crystal, symmetry, case, functional, remark, result
wurtzite GaN, P63mc, "Sc on Ga's site next to a vacancy of N, charge +2, spin 1/2, about Cs symmetry, nucleus: N with 4 Ga at 1.90 to 1.98 Å, 3.73 Å from the atom with the most spin, mean of 4 alike", HSE, -, principal ¹⁴N hyperfine value (smallest in size) 4.02 MHz; principal ¹⁴N hyperfine value (middle in size) 4.08 MHz; principal ¹⁴N hyperfine value (largest in size) 9.36 MHz; core-polarization part of the isotropic ¹⁴N hyperfine coupling -1.61 MHz
W at the coincidence interface of Rh(111) with bcc Ta(110), -, "lowest-energy site, 1 solute per 0.75 nm², 6:5 coincidence of surface cells, 19.5° rotation, Ta strained -0.4% and -2.4%", r²SCAN, "an idealized interface, with no sites tried inside the Ta", shortest W-Rh distance from the solute 2.61 Å; Bader charge of the W solute 1.17 e; Voronoi volume of the W solute 13.5 Å³
uncovered (100) face of copper, -, "band of the symmetric Si-C stretch of CH3 bonded to Si (one mode per cell) at the reacting site after the step SiMe3(NMe2) → SiMe3* + NMe2*, cell area 1.0 nm²", r2SCAN+rVV10, the product may have lower forms, mean length of the stretching bonds 1.898 Å; Cartesian force constant between the bond's two atoms (along the bond) 12.1 eV/Å²
ZnSe (space group F-43m) doped with 3.4×10²⁰ cm⁻³ Na occupying 1.56% of the Zn sublattice, -, "periodically doped with neutral impurities, r2SCAN cell parameters from before doping, excluding SOC", TASK on r2SCAN geometries, the same calculation in HSE06 missed its lab check, rise of the absorption edge (undoped host with as many holes in rigid bands) 0.172 eV; optical effective mass (undoped host with as many holes in rigid bands) 0.680 m_e; unscreened plasma energy (undoped host with as many holes in rigid bands) 0.834 eV
the gas-phase dissociative electron attachment e⁻ + PMe2(NiPr2) → PMe(NiPr2)⁻ + CH3, -, -, B2GP-PLYP-D3(BJ)//ωB97X-D3(BJ), not checked against measurements, thermochemical threshold energy at 0 K 2.37 eV
alpha-quartz SiO2, P3221, "C on Si's site next to Zr on Si's site, charge -1, spin 1/2, about C1 symmetry", PBEsol on HSE06 geometries, "a lower, rearranged state exists", net spin on all the C atoms 0.60 electrons; net spin on all the O atoms 0.35 electrons; net spin on all the Si atoms 0.01 electrons; net spin on all the Zr atoms 0.04 electrons
a free-standing (001) film of 6 cation layers cut from tetragonal (P42/nmc) HfO2, -, "indexed on a 3.6 × 3.6 × 5.2 Å cell, with 2 H2O taken up on each face per 25 Å² cell", HSE06 on r2SCAN+rVV10 geometries, "not checked against measurements; the film left that phase as it relaxed, and what it became depends on the search; sensitive to the arrangement of H", magnitude of the difference between its faces' vacuum levels 0.00 eV
"Si(100)-(2×1), with one OH and one H on each dimer, and every OH on the same side of the row", -, "C atom (in CH2; bonded to 2 H, and to 2 Si of the surface) of reacted CH2 (inserted into a surface Si-Si bond), coverage 0.85 per nm²", PBEsol ΔSCF on r2SCAN+rVV10 geometries, "not checked against measurements; the surface is metastable, as it has a lower form; other products may be lower", core-level C 1s binding-energy shift (relative to C bonded to 4 H in gaseous CH4) -2.69 eV
the reaction Mo(CO)5* → Mo(CO)4* + CO* on Mo/Si-terminated tetragonal MoSi2(110), -, -, rev-vdW-DF2, this method puts whole depositions too far uphill; a pose with a barely broken bond is lower; a ligand is bound by another atom than usual, reaction energy (each species adsorbed separately) -1.29 eV
4H-SiC, -, "Ta replacing Si (Ta(Si)), 4H polytype, charge 0, spin 1/2, on the quasi-cubic site of Si, about C1 symmetry, nucleus: C with 3 Si at 1.85 to 1.86 Å and 1 Ta at 2.08 Å, 2.08 Å from the atom with the most spin", r2SCAN on HSE06 geometries, not fully relaxed, net spin on the atom (in its Voronoi cell) 0.039 electrons
Al on In's site with added F near the interface of amorphous HfO2 on amorphous In2O3, -, 0.3 Å into the amorphous In2O3 from interface 1, HISS, one site in one model; the glass itself may hold the carrier; the passivant doesn't stay bonded at the defect; includes a wider rearrangement of the stack; involves a charge at which the stack's own anions bond to each other; its depth differs with its charge; the same calculation in HSE06 missed its lab check, transition level above valence band of amorphous In2O3 (+1/0) 0.95 eV
clean Au(111) single-crystal surface, -, "ordered monolayer of the amine C18H39N (R-NH2 → RNH2*, R = octadecyl)", r2SCAN+rVV10 on rev-vdW-DF2 geometries, "not checked against measurements; without the herringbone reconstruction; a small difference, which magnifies errors; at one density or more, not every molecule is bonded to the surface", "reaction energy per added molecule (on going from 3.92 to 4.58 per nm², negative if favourable) -1.3 eV; reaction energy per added molecule (on going from 4.58 to 5.49 per nm², negative if favourable) -2.9 eV"
C2H5* on tmm-precovered Ru(0001) (2.9 tmm/nm²), -, "1.02 nm² cell, tmm: trimethylenemethane", rev-vdW-DF2, this method missed its lab check on clean surfaces, formation energy (against CH4(g) and H2(g)) 1.48 eV; change in adsorption energy from the clean surface (positive if weaker) 0.74 eV
"Pca2₁ Hf0.5Zr0.5O2 with 6.25% Mg on cation sites, compensated by vacancies on 3.12% of O sites", -, "in-plane lattice fixed to the polar phase's (111) plane at +2% biaxial strain, most stable orientation of this phase, one Hf15Zr15Mg2O62 special quasirandom structure", GGA-PBEsol, not checked against measurements, computed band gap (counting any defect levels) 3.84 eV
beta-Ga2O3, C2/m, "Mg on Ga's site next to Si on Ga's site, charge +1, spin 1/2, on the Ga site with 4 O at a mean 1.84 Å and the Ga site with 6 O at a mean 2.00 Å, about C1 symmetry, nucleus: Ga with 6 O at 1.94 to 2.09 Å, 2.09 Å from the atom with the most spin", HSE, -, quadrupole coupling eQVzz/h of ⁶⁹Ga 19.8 MHz; field-gradient asymmetry η 0.12; net spin on the atom (in its Voronoi cell) -0.006 electrons; net s spin on the atom (in its PAW sphere) -0.003 electrons; net p spin on the atom (in its PAW sphere) -0.005 electrons
amorphous 5:1:3 indium-gallium-zinc oxide, -, "O atom (bonded to 2 Ga and 2 Zn; 3.86 Å from the defect) at interstitial H (charge +1; as a hydroxyl; nearest metals Zn at 2.3 Å, Zn at 2.4 Å, Zn at 2.6 Å, In at 2.8 Å and Zn at 3.0 Å)", r²SCAN, such values missed their lab check; a learned potential made the glass, quadrupole coupling C_Q of ¹⁷O 1.55 MHz; field-gradient asymmetry η 0.36
amorphous In-Zn mixed oxide with a molar In-to-Zn ratio of 1:2, -, "Zn atom (neighbours O at 1.85, 1.87 and 2.02 Å; nearest metal Zn at 2.75 Å; 2.18 Å from the defect) at an O vacancy (charge +2; the missing O was bonded to 3 Zn; nearest metals Zn at 2.1 Å, Zn at 2.2 Å, Zn at 2.8 Å, Zn at 2.8 Å and Zn at 3.2 Å)", LAK on r2SCAN geometries, "such values missed their lab check; a learned potential made the glass; the sign means little, as η is near 1", quadrupole coupling C_Q of ⁶⁷Zn 44.0 MHz; field-gradient asymmetry η 0.85
bare Mo(110), -, "band of the Si-Cl stretch of Cl bonded to Mo and Si (mixed with the Mo-Si stretch of Si bonded to three Cl and Mo; one mode per cell) at the reacting site after the step SiCl4 → SiCl3* + Cl*, 1.1 nm² cell", GGA-PBEsol, not checked against measurements; the product may have lower forms, "infrared intensity (per cell, field normal to the surface) 0.3 km/mol"
a single Pd adatom at a close-packed step of Nb(110), -, -, transition-state theory on PBEsol, the same calculation in r2SCAN+rVV10 missed its lab check on barriers, rate per path of hopping along the step's foot (25 °C) 36000 s⁻¹; rate per path of hopping along the step's foot (100 °C) 1.3e+06 s⁻¹; rate per path of hopping along the step's foot (250 °C) 7.9e+07 s⁻¹; rate per path of hopping along the step's foot (400 °C) 7.6e+08 s⁻¹
alpha-quartz GeO2, P3121, "B on Ge's site, net spin 2 μB at charge +1 and 1 μB at charge 0, in a metastable form at charge +1", r²SCAN, the same atoms are lower as another defect; one charge would lose its carrier to a band; depends on the cell's size; such energies were too low in their lab check, vertical emission energy if radiative (electron capture at charge +1) 3.94 eV; vertical photoionization energy (hole release from charge +1) 0.28 eV
H/Ge(111) at a coverage of one H on every top-layer Ge atom, -, "etch step (*Ge)GeH2Cl + H2O(g) → *GeH + GeH2Cl(OH)(g) (H2O breaking the last Ge-Ge back bond), 1.25 nm² surface cell", r2SCAN+rVV10, -, length of the new Ge-H bond in the product 1.54 Å
wurtzite ZnO containing 8.33 at.% beryllium relative to total cations, -, "(0001) layer biaxially strained by +3%, one Zn44Be4O48 quasirandom cell, no configurational averaging", r2SCAN+rVV10, -, volume per cation site 23.01 Å³; c/a ratio 1.515; mean internal parameter u 0.3956; mean in-plane stress (positive if tensile) 6.5 GPa
amorphous 1:1:2 indium-gallium-zinc oxide, -, free of defects, LAK on r2SCAN geometries, such values missed their lab check; a learned potential made the glass, mean size of the quadrupole coupling C_Q of ¹⁷O (mean over 8 quenched samples) 3.28 MHz; mean size of the quadrupole coupling C_Q of ¹⁷O (lowest of 8 quenched samples) 3.09 MHz; mean size of the quadrupole coupling C_Q of ¹⁷O (highest of 8 quenched samples) 3.42 MHz; scatter (1σ) of the mean size of the quadrupole coupling C_Q of ¹⁷O (over 8 quenched samples) 0.09 MHz; mean size of the quadrupole coupling C_Q of ⁶⁷Zn (mean over 8 quenched samples) 22.8 MHz; mean size of the quadrupole coupling C_Q of ⁶⁷Zn (lowest of 8 quenched samples) 20.5 MHz
amorphous In-Ga mixed oxide with a molar In-to-Ga ratio of 1:5, -, "O atom (bonded to 3 Ga; 3.14 Å from the defect) at interstitial H (charge -1; as H on metal; nearest metals Ga at 1.6 Å, Ga at 2.3 Å, Ga at 2.4 Å, Ga at 2.8 Å and Ga at 3.0 Å)", HSE06 on r2SCAN geometries, such values missed their lab check; a learned potential made the glass; usually not the lowest form at this charge, quadrupole coupling C_Q of ¹⁷O 4.73 MHz